crystal  case  theory  remark  result
4H-silicon carbide  Ni substitutional on C, polytype 4H, cubic (k) C lattice site, charge state 0  GGA-PBEsol  from a small supercell, whose images affect the defect strongly  smallest eigenvalue of the on-site force-constant matrix of Ni 13.0 eV/Å²; on-site force constant of Ni along the intermediate principal axis 17.8 eV/Å²; Ni self-force constant along the stiffest principal axis 30.8 eV/Å²
the reaction Al(CH3)3Br* + MoO2Br* → Al(CH3)2Br* + MoO2(CH3)Br* on Mo(111)  -  optB88-vdW//rev-vdW-DF2  this method puts whole depositions too far uphill  reaction energy E_rxn, non-interacting separate adsorbates -1.18 eV
unsupported (101) thin film of I41/amd anatase TiO₂ with a thickness of 4 metal-atom layers  in-plane lattice constants optimized, areas taken before relaxation, unpassivated  one-shot HSE06 on r2SCAN+rVV10 orbitals and geometries  not checked against measurements; one-shot gaps come out too wide in this compound; the k-mesh can miss a band edge  electron affinity E_vac − EC (avg. of both sides) 4.12 eV; calculated Eg (counting any surface states) 4.32 eV
wurtzite-type Al₀.₈₃Sc₀.₁₇N with lanthanum substituted on 16.7% of the cation sites  zero stress, one Al₃₂Sc₈La₈N₄₈ special quasirandom structure (SQS)  HSE  not checked against measurements  unit-cell edge length a 3.332 Å; c-axis lattice parameter 5.192 Å
unpassivated clean Al₀.₅Ga₀.₅As(110) surface  reaction PH3(g) → PH2* + H* (dissociative adsorption; PH2 goes to the Ga atom and H to the As atom) at two bonded surface atoms (bare Ga and bare As), slab model with a 1.36 nm² lateral cell  transition-state theory on ωB97M-V//r2SCAN+rVV10  r2SCAN+rVV10 missed its lab check on barriers; one random arrangement of the alloy  log10 of the gas-surface reaction rate in s⁻¹ per free site at a reactant gas pressure of 1 Torr and 400 °C -4.4; log10 of the gas-surface reaction rate in s⁻¹ per free site at a reactant gas pressure of 1 Torr and 550 °C -3.1; log10 of the gas-surface reaction rate in s⁻¹ per free site at a reactant gas pressure of 1 Torr and 700 °C -2.2; log10 of the surface reaction rate constant in s⁻¹, starting from the adsorbed state, at 400 °C 0.4; log10 of the surface reaction rate constant in s⁻¹, starting from the adsorbed state, at 550 °C 2.6; log10 of the surface reaction rate constant in s⁻¹, starting from the adsorbed state, at 700 °C 4.1
wurtzite GaN with 16.7% Zn and 16.7% Si on the cation sublattice  film orientation (0001), -2% biaxial strain, single quasi-random Ga₃₂Zn₈Si₈N₄₈ supercell, mono-domain  GGA-PBEsol  not checked against measurements  stiffness tensor element c11 370 GPa; stiffness tensor element c12 157 GPa; stiffness tensor element c13 106 GPa; stiffness tensor element c33 415 GPa; stiffness tensor element c44 86 GPa
a-InGaZnO₄  O atom (bonded to 1 In, 1 Ga and 2 Zn; 3.36 Å from the defect) at interstitial H (charge +1; as a hydroxyl; nearest metals Ga at 2.4 Å, Ga at 2.5 Å, Zn at 2.7 Å, Ga at 3.0 Å and Ga at 3.1 Å)  HSE06 on r2SCAN geometries  such values missed their lab check; a learned potential made the glass  oxygen-17 quadrupolar coupling C_Q -1.70 MHz
electron-impact dissociative attachment of HfH₂Cl₂ gas forming HfHCl₂ and H⁻  -  r2SCAN-D4//ωB97X-D3(BJ)  not checked against measurements  Eth (thermochemical, 0 K) 2.53 eV